DFT results

aqueous Si–Ge oxidation reaction between H2SO5 and the SiH2(GeH3)–GeH3 molecular cluster model of SiGe, 3 extra explicit H2O, preassociated etchant at 1 mol/L, concerted oxidation | r2SCAN-D4/SMD//B3LYP-D4 (remark: this method missed its lab check; ωB97M-V's barriers for Ge and SiGe are far above those from measured etch rates) | ΔG‡ at 25 °C (maximum rise in G from the reactants or any prior minimum) 82.9 kJ/mol | log10(k_Eyring/s⁻¹) per bond at 25 °C with 1 mol/L pre-associated etchant -1.7
water-induced Ga–As bond scission in aqueous Ga(OH)2(H2O)-AsH2 (a molecular model of GaAs), extra explicit H2O: 4, medium: pure water, reaction: hydrolysis | r2SCAN-D4/SMD//B3LYP-D4 (remark: this method missed its lab check; the metal has fewer neighbors than in many solids, so may react far more easily than its film; the metal may hold too few waters; ωB97M-V's barriers on metals are below measured ones) | ΔG‡ at 25 °C (maximum rise in G from the reactants or any prior minimum) 69.3 kJ/mol | common logarithm of the transition-state theory (TST) rate per bond per second in pure water at 25 °C 0.7
aqueous oxidation of the Si-Si bond of Si(OSiH3)2(SiH3)-SiH3 (a cluster model of silicon under its native oxide) by H2O2, extra explicit H2O: 3, etchant: 1 mol/L, reaction type: multistep oxidation | LC-ωPBE-D3(BJ)/SMD//B3LYP-D4 (remark: this method missed its lab check) | ΔG‡ at 25 °C (maximum rise in G from the reactants or any prior minimum) 118.7 kJ/mol | log10 k (Eyring, per bond, k in s⁻¹, 25 °C, 1 M etchant) -8.0
Si–Ge bond cleavage in SiH(GeH3)F-GeH3 (a cluster model of SiGe) by HF in aqueous solution, 3 extra explicit H2O, [etchant] = 1 M, associative pathway | LC-ωPBE-D3(BJ)/SMD//B3LYP-D4 (remark: this method missed its lab check; ωB97M-V's barriers for Ge and SiGe are far above those from measured etch rates) | ΔG‡ at 25 °C (maximum rise in G from the reactants or any prior minimum) 99.9 kJ/mol | log10 k (Eyring, per bond, k in s⁻¹, 25 °C, 1 M etchant) -4.7
the aqueous cleavage of the Si-Cl bond of SiCl2(OH)-Cl by OH⁻, 3 further explicit waters, etchant at 1 mol/L, associative path | ωB97M-V/SMD//B3LYP-D4 (remark: this method missed its lab check) | ΔG‡ at 25 °C (maximum rise in G from the reactants or any prior minimum) 68.7 kJ/mol | log10 k (Eyring, per bond, k in s⁻¹, 25 °C, 1 M etchant) 0.8
the aqueous cleavage of the V-O bond of VO(OH)2-OVO(OH)2 (a cluster model of V2O5) by OH⁻, 3 further explicit waters, etchant at 1 mol/L, hydrolysis | PBE0-D3(BJ)/SMD//B3LYP-D4 (remark: this method missed its lab check; the metal has fewer neighbors than in many solids, so may react far more easily than its film; the metal may hold too few waters; ωB97M-V's barriers on metals are below measured ones; forms with a further bridge, which can be much lower, were left out) | ΔG‡ at 25 °C (maximum rise in G from the reactants or any prior minimum) 49.4 kJ/mol | log10 k (Eyring, per bond, k in s⁻¹, 25 °C, 1 M etchant) 4.1
the aqueous cleavage of the Ga-Sb bond of GaCl2(H2O)-SbH2 (a cluster model of GaSb) by OH⁻, 3 further explicit waters, etchant at 1 mol/L, hydrolysis | r2SCAN-D4/SMD//B3LYP-D4 (remark: this method missed its lab check; the metal has fewer neighbors than in many solids, so may react far more easily than its film; the metal may hold too few waters; ωB97M-V's barriers on metals are below measured ones) | ΔG‡ at 25 °C (maximum rise in G from the reactants or any prior minimum) 155.2 kJ/mol | log10 k (Eyring, per bond, k in s⁻¹, 25 °C, 1 M etchant) -14.4
Si–Ge bond oxidation by aqueous H2O2/HCl in the SiH2(GeH3)-GeH3 cluster model of SiGe, 3 extra explicit H2O, preassociated etchant at 1 mol/L, concerted oxidation | LC-ωPBE-D3(BJ)/SMD//B3LYP-D4 (remark: this method missed its lab check; ωB97M-V's barriers for Ge and SiGe are far above those from measured etch rates) | ΔG‡ at 25 °C (maximum rise in G from the reactants or any prior minimum) 162.2 kJ/mol | log10(k_Eyring/s⁻¹) per bond at 25 °C with 1 mol/L pre-associated etchant -15.6
Si–N bond cleavage by aqueous OH⁻ in the silicon nitride cluster model Si(NH2)2(OH)-NHSiH3, 3 extra explicit H2O, [etchant] = 1 M, associative alternative to the lowest pathway found | DLPNO-CCSD(T)/CBS//B3LYP-D4 plus ωB97M-V/SMD solvation (remark: this method missed its lab check; ωB97M-V's Si-N barriers are far below those from measured etch rates) | ΔG‡ at 25 °C (maximum rise in G from the reactants or any prior minimum) 71.4 kJ/mol
aqueous cleavage of the Si-O bond of Si(OH)2-O in the ring Si(OH)2O(Si(OH)2O) (a cluster model of strained SiO2) by H3PO4, 3 extra explicit H2O, [etchant] = 1 M, associative alternative to the lowest pathway found | PBE0-D3(BJ)/SMD//B3LYP-D4 (remark: this method missed its lab check; a structure keeps a stray imaginary mode) | ΔG‡ at 25 °C (maximum rise in G from the reactants or any prior minimum) 18.7 kJ/mol
the aqueous cleavage of the Si-Si bond of SiH3-SiH3 (a cluster model of silicon) by two HF, 3 further explicit waters, etchant at 1 mol/L, its parts already together, direct path with no adduct | ωB97M-V/SMD//B3LYP-D4 (remark: this method missed its lab check) | ΔG‡ at 25 °C (maximum rise in G from the reactants or any prior minimum) 118.2 kJ/mol | log10(k_Eyring/s⁻¹) per bond at 25 °C with 1 mol/L pre-associated etchant -7.9
the aqueous cleavage of the Si-O bond of Si(OH)2F-OSi(OH)3 (a cluster model of SiO2) by HO2⁻ (keeping its O-O bond), 3 further explicit waters, etchant at 1 mol/L, associative path | ωB97M-V/SMD//B3LYP-D4 (remark: this method missed its lab check) | ΔG‡ at 25 °C (maximum rise in G from the reactants or any prior minimum) 55.0 kJ/mol | log10 k (Eyring, per bond, k in s⁻¹, 25 °C, 1 M etchant) 3.2 | common logarithm of the per-bond second-order rate constant k2 in L mol⁻¹ s⁻¹ (Eyring theory, 25 °C, infinite dilution) 8.7